Simulation summary

MACE-MPA-0 (machine-learned potential) predicts that LuO8Ta2Y [C2] (remark: without LO-TO splitting) has a highest zone-center phonon frequency of 789 cm⁻¹.